Calculations on WMnPb2O6 (space group Pnma) with r2SCAN+U yield a Mn-projected spin moment magnitude from a calculation with spin-orbit coupling of 4.19 μB.

Calculations on NpLiClF4 (space group C2/m) with r2SCAN yield a Np-projected spin moment magnitude from a calculation with spin-orbit coupling of 2.40 μB and a spin contribution to the total magnetic moment with SOC of 2.87 μB per formula unit.

With r2SCAN+rVV10, we obtain for V2NiTe5 (space group Cmcm) a shortest Ni–Te distance of 2.46 Å and a shortest V–Te distance of 2.67 Å.

With HSE06, we obtain for InCuTeO6 (space group P4_2nm) a calculated Eg^dir of 2.17 eV and a calculated fundamental gap including spin–orbit effects of 1.98 eV.

Calculations on Mo2W4V (space group P-1) with r2SCAN yield a density of states at the Fermi level with spin-orbit coupling of 0.40 per eV per atom.

Calculations on TaCa2K3O6 (space group C2/m) with r2SCAN yield an average Bader charge of K of 0.81 e, an average Bader charge of Ca of 1.55 e, an average Bader charge of Ta of 2.95 e and an average Bader charge of O of -1.41 e.

With r2SCAN+rVV10, we obtain for NpIn2I4Br2 (space group C2/m) a formation energy from the elements of -0.97 eV/atom.

With r2SCAN, we obtain for ZnCuLa (space group P-62m) an absorptive part of the interband relative permittivity at 3 eV of 7.7 and an absorptive part of the interband relative permittivity at 5 eV of 7.2.

Calculations on MgMoRu2 (space group P4/mmm) with r2SCAN yield a spectral reflectance R(λ) at 450 nm of 57 %, a spectral reflectance R(λ) at 550 nm of 59 %, a spectral reflectance R(λ) at 633 nm of 59 % and a spectral reflectance R(λ) at 650 nm of 59 %.

Calculations on Ca3GaSn3 (space group C2/m) with r2SCAN yield a density of states at the Fermi level with spin-orbit coupling of 0.36 per eV per atom.

Calculations on AlV3 (space group Fm-3m) with r2SCAN yield a bulk modulus K of 148 GPa.

With r2SCAN, we obtain for VIrNiS4 (space group Imma) a saturation magnetic polarisation Js of 0.034 T and a spin polarization at the Fermi level of 28 %.